DFT results

| Formula | Space group | Case | Method | Band gap of the bands used, in HSE06 with spin-orbit coupling [eV] |
|---|---|---|---|---|
| LiGaTeS | Pna2$_1$ | temperature: 600, bands: hse06, carriers: electrons, doping: 19 | r²SCAN's bands fitted to HSE06's (with spin-orbit coupling) | 3.01 |